| Compound | Symmetry | Method | Result |
|---|---|---|---|
| C$_{13}$H$_{13}$ClN$_2$O$_3$ | P2$_1$, monoclinic | r²SCAN+rVV10 | m$_h$ at 16° to the (001) plane normal 3.0 m_0; effective mass of holes in the b direction 9.5 m_0; m$_h$ at 16° to [100] 11 m_0 |
| KVO$_3$ (potassium metavanadate) | P2$_1$/m, monoclinic | r2SCAN meta-GGA | effective mass of holes in the b direction 1.2 m_0; m$_h$ at 3° to [100] 12 m_0 |
| C$_7$H$_4$O$_3$S | P2$_1$/c, monoclinic | r²SCAN+rVV10 | hole effective mass at 13 degrees from the crystallographic c direction 1.3 m_0; hole effective mass at 13° from the normal to the bc plane 12 m_0 |
| Li2HfTiIr2Sn2 | P-4m2 | r2SCAN meta-GGA | ab-plane hole mass 0.63 m_0; hole effective mass along [001] 1.3 m_0 |
| LaTi(PO4)2 | C2 | r²SCAN+U | hole effective mass along [001] 10 m_0 |
| HfVO$_4$F | C2/m, monoclinic | r2SCAN meta-GGA | hole effective mass at 7 degrees from the crystallographic c direction 3.9 m_0; hole effective mass at 7° from the normal to the bc plane 12 m_0 |
| DyErSe2Br2 | Pmm2 | r²SCAN+rVV10 | hole eff. mass (a direction) 0.42 m_0; effective mass of holes in the b direction 0.67 m_0 |
| Sr$_2$ZrF$_8$ | I$\bar{4}$2m, tetragonal | r2SCAN meta-GGA | ab-plane hole mass 8.5 m_0; hole effective mass along [001] 5.5 m_0 |
| Cs$_3$OCl | Pnma, orthorhombic | r²SCAN+rVV10 | effective mass of holes in the b direction 4.1 m_0; hole effective mass along [001] 36 m_0 |
| InGeWO$_6$ | P4$_2$nm, tetragonal | r²SCAN+U | ab-plane hole mass 3.5 m_0; hole effective mass along [001] 6.7 m_0 |
| RbUTeSe | R3m | r²SCAN+rVV10 | ab-plane hole mass 1.2 m_0 |
| Ba$_2$ScAlO$_5$ | Cm, monoclinic | r2SCAN meta-GGA | effective mass of holes in the b direction 1.1 m_0 |
| SrCuF$_6$ | P$\bar{1}$, triclinic | r2SCAN meta-GGA | hole effective mass at 12° from [111] 4.0 m_0; hole effective mass at 14° from [1$\bar{1}$0] 12 m_0 |
| CaMo$_2$O$_2$(PO$_4$)$_2$ | C2/c, monoclinic | r²SCAN+U | hole eff. mass (a direction) 0.33 m_0; effective mass of holes in the b direction 0.88 m_0; effective hole mass along the ab-plane normal 19 m_0 |
| CaZrO$_3$ (calcium zirconate) | P4mm, tetragonal | r2SCAN meta-GGA | ab-plane hole mass 2.6 m_0; hole effective mass along [001] 1.0 m_0 |
| TbS2 | P21/c | r2SCAN meta-GGA | hole effective mass along [001] 0.20 m_0; effective mass of holes in the b direction 0.38 m_0; hole eff. mass (a direction) 7.7 m_0 |